Calculated properties

According to DFT (r2SCAN), antipolar orthorhombic (Pbca) HfO2 with Y on 6.25% of the cation sites and compensating vacancies on 1.56% of the O sites (clamped to the polar phase's (111) plane at +3% biaxial strain, in its own lowest orientation, one quasi-random Hf30Y2O63 cell) (remark: not checked against measurements) has a ΔE relative to the polar Pca2_1 film of -0.1 meV per formula unit. According to r²SCAN+rVV10, Pca2₁ Hf₀.₅Zr₀.₅O₂ with Ba on 6.25% and Nb on 12.5% of the cation sites (unstressed, one Hf₁₃Zr₁₃Nb₄Ba₂O₆₄ SQS, uniform polarization inversion, polar → tetragonal → reversed polar) (remark: not checked against measurements) has a polarization switching barrier of 39.2 meV per formula unit, an end-point energy difference of the switching path (final minus initial) at fixed dopant arrangement of -21.9 meV per formula unit and a spontaneous polarization Ps (half the switched charge along c) of 53.3 μC/cm2.